Compound, System, Theory, Remark, Segregation energy relative to the film center (negative = favorable) [eV per Al]
isolated slab with 6 metal-atom layers built from bulk ferroelectric Pca21 HfO₂ in the (001) orientation, "polarization along c, 1×2 cell, OH⁻-capped positive face and H⁺-capped negative face with 2 of each per cell, 1 Al replacing Hf and 1 F replacing O per 52 Å² cell, dopants in the outermost cation layer of the OH⁻-capped face", PBEsol on r2SCAN+rVV10 geometries, the same calculation in r2SCAN+rVV10 missed its lab check; includes a rearrangement of a face with the dopants in the middle, -0.744